| Crystal | Symmetry | Case | Theory | Remark | Result |
|---|---|---|---|---|---|
| Cr3Si-type Mo3Pt | - | tungsten atom occupying a molybdenum lattice site, sublattice concentration 1/24 | PBEsol | - | substitution energy E_sub 0.13 eV |
| CaY2Se4 | Imma | (110) surface, 8.7 Å film | LDA | - | VBM depth below vacuum 5.42 eV |
| NbW2S5Te | Cm | isolated sheet, 2L | mBEEF | doubtful | work function 5.52 eV |
| CaBi intermetallic | P4/mmm | (110) surface, 13.1 Å thick film | PBEsol | - | surface energy per unit area 0.50 J/m2 |
| ordered HfSe1.5Te0.5 | P3m1 | arsenic atom occupying a tellurium lattice site (site 1 of 2), sublattice concentration 1/8 | r2SCAN | doubtful: it includes the strain energy of another functional's geometry | substitution energy E_sub 1.00 eV |
| TaNb2C2 (tantalum niobium carbide) | R-3m | - | r2SCAN | - | a 3.153 Å; lattice constant c 22.46 Å; mass per unit volume 10.07 g/cc; nearest-neighbor distance averaged over all atoms 2.193 Å; separation of the closest pair of atoms 2.182 Å |
| Ba2Mg6Ge3 | P-62m | - | LAK | - | N(E) within ~0.4 eV of EF 0.330 states/eV per atom |
| MgGa2Te4 (magnesium gallium telluride) | I-42m | (101) surface, 5.4 Å thick film | HSE06 | - | calculated energy gap 2.07 eV |
| La2Ni2GeAs | Amm2 | - | r2SCAN | - | a 8.409 Å; length of lattice vector b 4.146 Å; lattice constant c 7.190 Å; mass per unit volume 7.191 g/cc; nearest-neighbor distance averaged over all atoms 2.658 Å; mean separation ⟨d⟩ between arsenic and its 3 closest neighbors 2.395 Å |
| Cu2PS4 | I-42m | (101) surface, 13.8 Å film | LDA | doubtful: it includes the strain energy of another functional's geometry | surface energy per unit area 0.39 J/m2 |
| Rb2LiCrI6 (rubidium lithium chromium iodide) | P-3m1 | - | PBEsol | - | net magnetic moment μ 0.30 μB per atom |
| Ta2PdC (tantalum palladium carbide) | R-3m | neutral palladium-on-tantalum antisite, relative to the pure elements, supercell of 28 atoms | HSE06 | doubtful: it includes the strain energy of another functional's geometry | formation enthalpy 1.72 eV |
| LaFI2 | P63/mmc | isolated sheet, 2L | r2SCAN+D3(BJ) | - | VBM depth below vacuum 6.77 eV |
| K2SrZn2Se2S2 | Cm | - | PBEsol | - | average electron effective mass 0.25 m0 |
| Hf3TiPd2 | P4mm | neutral Pd vacancy (13-fold site), 24-atom cell, from the pure elements | vdW-DF | doubtful: it includes the strain energy of another functional's geometry | formation enthalpy 2.28 eV |
| Hf2TiVO8 (hafnium titanium vanadium oxide) | Pmmm | - | r2SCAN | - | N(E) within ~0.4 eV of EF 0.068 states/eV per atom; spin polarization near EF 99.75 %; largest on-site spin moment 0.833 μ_B |
| Cd3Hg3S2Te4 | Pm | selenium atom occupying a tellurium lattice site (site 2 of 4), sublattice concentration 1/8 | PBEsol | - | substitution energy E_sub -0.23 eV |
| cubic NbC | - | manganese atom occupying a niobium lattice site, sublattice concentration 1/16 | SevenNet-l3i5 (machine-learned potential) | - | substitution energy E_sub 2.38 eV |
| CaPdNiP2 (calcium palladium nickel phosphide) | I-4m2 | (100) surface, 4.0 Å thick film | MS-B86bl | - | N(E) within ~0.2 eV of EF 0.260 states/eV per atom |
| Cu3PS4 | P-43m | neutral vacant copper site, relative to the pure elements, supercell of 32 atoms | PET-OMAD-S (machine-learned potential) | - | formation enthalpy 0.29 eV |
| NbMnFeAl intermetallic | F-43m | - | PBEsol | - | incompressibility 216 GPa |
| (110) half-Heusler ZrPdGe surface | - | 4.3 Å thick film | PBEsol+DMFT | - | largest paramagnetic-state d-shell local moment at long times 0.000 μ_B; highest instantaneous on-site magnetic moment of the d electrons 0.802 μ_B |
| YbCu4Al8 intermetallic | Immm | neutral copper-on-aluminum antisite (10-fold site), 26 atoms per supercell | r2SCAN | - | mean outward relaxation of the nearest neighbours around the defect -0.046 Å; largest atomic shift in the host crystal 0.123 Å |
| Ba5As2 | P-1 | neutral Ba vacancy (3-fold site), 28-atom cell, As-rich | r2SCAN+SOC | doubtful: it includes the strain energy of another functional's geometry | formation enthalpy -0.29 eV |